Calculated properties

| Compound | Space group | Functional | Result |
|---|---|---|---|
| Ru$_3$Ta$_2$La | P4/mmm, tetragonal | HISS | electronic density of states near the Fermi level (within about 0.2 eV) 0.489 states/eV per atom |
| Ca$_3$SrSb$_8$ | Cm, monoclinic | vdW-DF-cx | E$_{form}$ -0.71 eV atom⁻¹ |